Task: estimate the rev-vdW-DF2 result for cyclo[C(CHC)CCCHCHCH] adsorbed on Ru(0001) (remark: this method missed its lab check).
Answer: formation energy ΔEf with respect to gaseous CH4 and H2 7.65 eV

Task: estimate the r2SCAN+rVV10//rev-vdW-DF2 result for AlCp adsorbed on Al/Ni-terminated NiAl(110) (remark: the same calculation in rev-vdW-DF2 missed its lab check).
Answer: formation energy (against AlCp(g)) -2.86 eV and E_form (ref. Al(s), CH4(g), H2(g)) 4.88 eV

Q: What does optB88-vdW//rev-vdW-DF2 give for Sc(CH3CH(CH2)CH3)Cl2 adsorbed on Al3Sc(111) terminated by both Al and Sc atoms (remark: the same calculation in rev-vdW-DF2 missed its lab check)?
A: The reaction energy to form it from solid scandium and gaseous CH4, HCl and H2 is -3.26 eV.

Task: estimate the RPBE//rev-vdW-DF2 result for CH3N(CH3)NH on the Hf/N-terminated (100) surface of HfN (remark: the same calculation in rev-vdW-DF2 missed its lab check; the program warned about an electronic state).
Answer: energy of formation from CH4(g), NH3(g) and H2(g) 2.97 eV

Task: estimate the rev-vdW-DF2 result for CCO adsorbed on the Co (0001) facet (remark: this method missed its lab check).
Answer: energy of formation from CH4(g), H2O(g) and H2(g) 2.98 eV

Task: estimate the optB88-vdW//rev-vdW-DF2 result for AlH3Cl surface species on an Al3Ta(110) slab with aluminum termination (remark: the same calculation in rev-vdW-DF2 missed its lab check).
Answer: E_form (ref. Al(s), HCl(g), H2(g)) -2.50 eV

Task: estimate the DFT-HSE06 result for an interstitial O2 molecule in a-InGaO with In:Ga = 1:2 (vs. gas-phase O2, Fermi level set to the CB edge, site by a void, relaxed structure for q = 0: triplet O2, zero metal coordination on each O) (remark: a learned potential made the glass; not checked against measurements, and a related check on crystals missed; without dispersion; one site in one model; includes a lasting rearrangement of the glass).
Answer: formation energy in charge state -1 0.70 eV and formation energy in charge state -2 0.09 eV

Q: What does DFT-HSE06 give for interstitial O2 in an amorphous In–Ga–Zn oxide with atomic ratio In:Ga:Zn = 2:3:1 (void-adjacent site, q = 0 geometry: triplet O2, d(O–In) = 2.53 Å, no metal bond on the second O, EF = E_CBM, referenced to gas-phase O2) (remark: a learned potential made the glass; not checked against measurements, and a related check on crystals missed; without dispersion; one site in one model)?
A: The formation energy in charge state 0 is 1.02 eV, the formation energy in charge state -1 is 0.08 eV and the formation energy in charge state -2 is -0.55 eV.

Q: What does optB88-vdW//rev-vdW-DF2 give for single-atom Si adsorbate on the Cu(111) facet (remark: the same calculation in rev-vdW-DF2 missed its lab check)?
A: The formation energy ΔEf with respect to gaseous SiH4 and H2 is 0.42 eV.

Task: estimate the RPBE//rev-vdW-DF2 result for TaNCl3 adsorbed on N-terminated ε-TaN(10-11) (remark: the same calculation in rev-vdW-DF2 missed its lab check).
Answer: reaction energy to form it from solid tantalum and gaseous HCl, NH3 and H2 -5.71 eV

Task: estimate the optB88-vdW//rev-vdW-DF2 result for CCHCHC adsorbed on Rh(111) precovered with 3.0 I per nm² (1.01 nm² cell) (remark: the same calculation in rev-vdW-DF2 missed its lab check on clean surfaces).
Answer: formation energy ΔEf with respect to gaseous CH4 and H2 4.30 eV and ΔE_ads relative to the clean surface (positive = weaker adsorption) 0.17 eV

Q: What does HSE06 (relaxed in HSE06) give for interstitial hydrogen in amorphous indium gallium zinc oxide (In:Ga:Zn = 2:2:1) (site-averaged, EF at the CBM, relative to ½H2) (remark: a learned potential made the glass; not checked against measurements; some of its traps are shallow in r2SCAN, and may ionise in a larger cell)?
A: The formation energy in charge state -1 is 0.57 eV.